Simulation summary

F_O in amorphous Ga-Zn oxide (Ga:Zn = 2:1), O site coordinated by two Zn (1.93, 2.08 Å) and two Ga (1.93, 1.95 Å) in the pristine host by DFT-HSE06 (remark: a learned potential made the glass; not checked against measurements; one site in one model; may include the glass's own relaxation) => charge-state transition level (+1/-1) under the CBM -0.15 eV
oxygen vacancy in amorphous In–Ga–Zn–O (In:Ga:Zn = 3:1:2), 168-atom supercell, sample 7 by HISS (remark: a learned potential made the glass; not checked against measurements) => EC − ε(+2/0) with each charge state at its lowest-energy site -0.47 eV
O-site vacancy in 3:1 In:Ga amorphous oxide (cation atomic ratio), 180-atom supercell, sample 6 by DD-PBE0 (remark: a learned potential made the glass; not checked against measurements) => EC − ε(+2/0) with each charge state at its lowest-energy site -0.04 eV
N_O in amorphous In-Ga oxide (In:Ga = 1:5), O site, d(Ga–O) = 1.83, 1.85 Å and d(In–O) = 2.13 Å in the defect-free cell by HSE06 (relaxed in HSE06) (remark: a learned potential made the glass; not checked against measurements, and a related check on crystals missed; one site in one model) => charge-state transition level (+1/0) under the CBM 1.78 eV, charge-state transition level (0/-1) under the CBM 1.09 eV, charge-state transition level (+1/-1) referenced to the VBM 1.88 eV, charge-state transition level (+1/0) referenced to the VBM 1.54 eV, charge-state transition level (0/-1) referenced to the VBM 2.23 eV
single F-for-O substitution in an amorphous oxide with cation composition In:Ga:Zn = 1:3:6, oxygen site, original nearest neighbors: Ga 1.83 Å, Zn 1.94 Å, Zn 1.94 Å, Zn 2.40 Å by HSE06 (relaxed in HSE06) (remark: a learned potential made the glass; not checked against measurements; one site in one model) => charge-state transition level (+1/-1) under the CBM -0.61 eV
single N-for-O substitution in an amorphous oxide with cation composition In:Ga:Zn = 1:1:4, O site originally coordinated by two Ga at 1.84 and 1.88 Å and two Zn at 2.02 and 2.25 Å by DFT-HSE06 (remark: a learned potential made the glass; not checked against measurements, and a related check on crystals missed; the RPA puts such levels lower in energy; one site in one model; includes a lasting rearrangement of the glass) => charge-state transition level (+1/-1) under the CBM 0.70 eV
F_O in a-InGaZnO4 (cooling rate 3 K/ps), O site with Ga–O = 1.84 Å and In–O = 2.06, 2.12 Å before defect formation by HSE06 (relaxed in HSE06) (remark: a learned potential made the glass; not checked against measurements; one site in one model) => charge-state transition level (+1/-1) under the CBM -0.77 eV
interstitial H in amorphous In-Ga-Zn oxide (In:Ga:Zn = 10:1:1), 177-atom sample no. 7 by DFT-HSE06 (remark: a learned potential made the glass; not checked against measurements; the RPA puts such levels lower in energy) => +1/-1 charge-state transition level measured downward from the CBM (each charge at its preferred site, non-hydride configurations excluded at -1) -1.03 eV, EC − ε(+1/-1) with each charge state at its lowest-energy site -0.70 eV